{"compound": "1T-PtSe₂", "space_group": "P-3m1", "system": "freestanding sheet, 1 layer", "method": "r2SCAN", "electron affinity (EA) [eV]": 4.41}
{"compound": "(110) Ti₂N₂O surface", "space_group": "Cmc2₁", "system": "5.1 Å film", "method": "PBEsol", "electron affinity (EA) [eV]": 2.58}
{"compound": "(010) monoclinic HfO₂ surface", "system": "10.3 Å film", "method": "PBE", "electron affinity (EA) [eV]": 1.66, "observed": "HfO2 (phase not stated): electron affinity 2.7 eV"}
{"compound": "MoSTe", "system": "freestanding sheet", "method": "PBEsol", "remark": "doubtful", "electron affinity (EA) [eV]": 4.75}
{"compound": "BiSbSeTe₂", "space_group": "R3m", "system": "freestanding sheet, 3 layers", "method": "r2SCAN+rVV10", "remark": "doubtful", "electron affinity (EA) [eV]": 4.64}
{"compound": "ZrO₂", "system": "(001)-oriented film, about 8 Å thick, with Hf for the outermost Zr", "method": "r2SCAN", "electron affinity (EA) [eV]": 1.83}
{"compound": "(001) γ-LiAlO₂ surface", "system": "14.1 Å film", "method": "PBE0@PBE", "electron affinity (EA) [eV]": 1.70}
{"compound": "3R-WS₂", "space_group": "R3m", "system": "freestanding sheet, 2 layers", "method": "PBE", "remark": "doubtful", "electron affinity (EA) [eV]": 3.84}
{"compound": "(10-10) wurtzite CdTe surface", "space_group": "P6₃mc", "system": "12.1 Å film", "method": "LDA", "electron affinity (EA) [eV]": 4.36, "observed": "CdTe (F-43m): electron affinity 4.28 eV (p-type)"}
{"compound": "(11-20) SnGe₃ surface", "space_group": "R3m", "system": "12.7 Å film, hydrogen-capped", "method": "PBE", "electron affinity (EA) [eV]": 4.18}
{"compound": "(110) c-BN surface", "system": "3.8 Å film", "method": "MS2", "electron affinity (EA) [eV]": 5.49, "observed": "BN (cubic, F-43m): electron affinity -0.3 eV"}
{"compound": "1T-SnSe₂", "space_group": "P-3m1", "system": "freestanding sheet, 3 layers", "method": "PBE+D3", "electron affinity (EA) [eV]": 5.26, "observed": "SnSe2 (P-3m1): electron affinity 5.18 eV (n-type)"}